Computed values

1. ordered ZnS0.75Te0.25 (space group R3m, #160): DFT-HSE06 calculated band gap 1.2 eV
2. NiAs-type titanium(II) sulfide, shear strain of +3% between the [11-20] and [1-100] directions: DFT-HSE06 calculated band gap 0.0 eV